ordered Mg0.5Zn0.5O (space group Pmc21), barium on the zinc site (Ba_Zn), atomically ordered alloy, each species in equilibrium with its pure elemental phase by HSE06 (remark: not checked against measurements) -> formation energy with the Fermi level at midgap -0.25 eV, equilibrium charge state for a mid-gap Fermi level 0.00 e, defect formation energy at the valence band maximum (q = +1) -0.48 eV, defect formation energy at the valence band maximum (q = 0) -0.25 eV